isolated Mo adatom at a close-packed step of the Mo(110) surface / transition-state theory on PBEsol with r2SCAN+rVV10's prefactor (remark: the same calculation in r2SCAN+rVV10 missed its lab check on barriers; the prefactor is assumed, and may be tenfold off) / step-edge exchange rate per path for adatom descent at 25 °C: 20 s⁻¹ / step-edge exchange rate per path for adatom descent at 100 °C: 3200 s⁻¹ / step-edge exchange rate per path for adatom descent at 250 °C: 1.1e+06 s⁻¹ / step-edge exchange rate per path for adatom descent at 400 °C: 2.7e+07 s⁻¹
lone copper adatom at a B step on Cu(111) whose edge has manganese in every second site / transition-state theory on RPBE with PBEsol's prefactor (remark: the same calculation in r2SCAN+rVV10 missed its lab check on barriers; the added element's arrangement is assumed; the prefactor is assumed, and may be tenfold off; only a scale, as the barrier is under 3 kT) / step-edge exchange rate per path for adatom descent at 250 °C: 2e+11 s⁻¹ / step-edge exchange rate per path for adatom descent at 400 °C: 3.3e+11 s⁻¹
lone rhodium adatom at a B step on Rh(111) whose edge has manganese in every second site / transition-state theory on RPBE with PBEsol's prefactor (remark: the same calculation in r2SCAN+rVV10 missed its lab check on barriers; the adatom is metastable, as it's lower once it enters or rearranges the surface; the added element's arrangement is assumed; the prefactor is assumed, and may be tenfold off; only a scale, as the barrier is under 3 kT) / step-edge exchange rate per path for adatom descent at 25 °C: 1.9e+11 s⁻¹ / step-edge exchange rate per path for adatom descent at 100 °C: 3.1e+11 s⁻¹ / step-edge exchange rate per path for adatom descent at 250 °C: 5.4e+11 s⁻¹ / step-edge exchange rate per path for adatom descent at 400 °C: 7.4e+11 s⁻¹
isolated Ta adatom at the A step of stepped Ru(0001) (square microfacet) / transition-state theory on PBEsol (remark: the same calculation in r2SCAN+rVV10 missed its lab check on barriers; the prefactor is assumed, and may be tenfold off) / step-edge exchange rate per path for adatom descent at 25 °C: 2.7e+06 s⁻¹ / step-edge exchange rate per path for adatom descent at 100 °C: 4.2e+07 s⁻¹ / step-edge exchange rate per path for adatom descent at 250 °C: 9.3e+08 s⁻¹ / step-edge exchange rate per path for adatom descent at 400 °C: 5.2e+09 s⁻¹
lone iridium adatom at a B step on Ir(111) whose edge has silver in every second site / transition-state theory on PBEsol with r2SCAN+rVV10's prefactor (remark: the same calculation in r2SCAN+rVV10 missed its lab check on barriers; the adatom is metastable, as it's lower once it enters or rearranges the surface; the added element's arrangement is assumed; the prefactor is assumed, and may be tenfold off) / step-edge exchange rate per path for adatom descent at 25 °C: 600 s⁻¹ / step-edge exchange rate per path for adatom descent at 100 °C: 51000 s⁻¹ / step-edge exchange rate per path for adatom descent at 250 °C: 8.2e+06 s⁻¹ / step-edge exchange rate per path for adatom descent at 400 °C: 1.4e+08 s⁻¹
isolated Cu adatom at the A step of stepped Co(0001) (square microfacet) / transition-state theory on r2SCAN+rVV10 with RPBE's prefactor (remark: this method missed its lab check on barriers; the prefactor is assumed, and may be tenfold off) / step-edge exchange rate per path for adatom descent at 25 °C: 930000 s⁻¹ / step-edge exchange rate per path for adatom descent at 100 °C: 1.7e+07 s⁻¹ / step-edge exchange rate per path for adatom descent at 250 °C: 4.5e+08 s⁻¹ / step-edge exchange rate per path for adatom descent at 400 °C: 2.8e+09 s⁻¹